Formula & System & Method & Remark & E − E(AbA Ba) [meV per unit cell] & Perpendicular distance between facing atomic planes of neighbouring layers [Å] & Electrostatic potential of the top vacuum region relative to the bottom one [mV] \\
\hline
bilayer of boron phosphide on MoSSe (Se-Mo-S from the bottom) with its upper layer shifted 1/6 of the cell's long diagonal from AbA Ac stacking & sites lettered from the bottom, anions in capitals, strained to a common lattice, AbA Ba is at 1/3 & r2SCAN+rVV10 & not checked against measurements & 12.52 & 3.620 & -605.8 \\